Computed values

Si3N4 (P63/m), β-Si3N4-type structure, in biaxial tension in (10-10), equal strains in the plane, free along its normal
functional: DFT-r2SCAN
remark: not checked against measurements; the crystal gives way abruptly
ideal biaxial tensile strength σ_id (first peak in true stress): 44.4 GPa
nominal equibiaxial strain at the stress maximum: 13.5 %

C (Fd-3m), in biaxial tension in (110), equal strains in the plane, free along its normal
functional: RPBE
remark: not checked against measurements
ideal biaxial tensile strength σ_id (first peak in true stress): 85.0 GPa
nominal equibiaxial strain at the stress maximum: 16 %

cubic RuAl (ruthenium monoaluminide) (Pm-3m), under equibiaxial tensile strain in the (111) plane, relaxed along the normal
functional: DFT-r2SCAN
remark: not checked against measurements; run without spin, though a magnetic state lies lower at the highest stress; in r2SCAN an instability sets in before the peak
ideal biaxial tensile strength σ_id (first peak in true stress): 37.2 GPa
nominal equibiaxial strain at the stress maximum: 20 %
ideal biaxial strength normalised to the biaxial modulus (σ_max/M): 0.084

orthorhombic NiSi (nickel monosilicide) (Pnma), structure type MnP, b < a < c, biaxial tension with ε_xx = ε_yy and σ_zz = 0, z ⊥ (001)
functional: DFT-r2SCAN
remark: not checked against measurements; not well converged with the k-mesh, so an early peak may not be real
ideal biaxial tensile strength σ_id (first peak in true stress): 16.2 GPa
nominal equibiaxial strain at the stress maximum: 11.7 %
ideal biaxial strength normalised to the biaxial modulus (σ_max/M): 0.048

cubic Cu (copper) (Fm-3m), under equibiaxial tensile strain in the (111) plane, relaxed along the normal
functional: DFT-r2SCAN
remark: not checked against measurements; in r2SCAN an instability sets in before the peak
ideal biaxial tensile strength σ_id (first peak in true stress): 15.9 GPa
nominal equibiaxial strain at the stress maximum: 14 %
ideal biaxial strength normalised to the biaxial modulus (σ_max/M): 0.051

rhombohedral Al₂O₃ (aluminum(III) oxide) (R-3c), corundum phase, (0001) biaxial tension, equal in-plane strains, relaxed along the plane normal
functional: RPBE
remark: not checked against measurements; in r2SCAN an instability sets in before the peak
ideal biaxial tensile strength σ_id (first peak in true stress): 45.5 GPa
nominal equibiaxial strain at the stress maximum: 17 %

cubic NiAl (nickel monoaluminide) (Pm-3m), under equibiaxial tensile strain in the (100) plane, relaxed along the normal
functional: RPBE
remark: not checked against measurements; in r2SCAN an instability sets in before the peak
ideal biaxial tensile strength σ_id (first peak in true stress): 25.1 GPa
nominal equibiaxial strain at the stress maximum: 24 %

GaAs (F-43m), in biaxial tension in (110), equal strains in the plane, free along its normal
functional: DFT-r2SCAN
remark: not checked against measurements
ideal biaxial tensile strength σ_id (first peak in true stress): 12.6 GPa
nominal equibiaxial strain at the stress maximum: 16 %
ideal biaxial strength normalised to the biaxial modulus (σ_max/M): 0.079